compound & space group & method & HfPt2Se5Te–HfPt2S5Te mixing energy (Cm endmembers as reference) [meV per atom] \\
\hline
HfPt2SeS4Te & Cm & optB88-vdW & -18.71 \\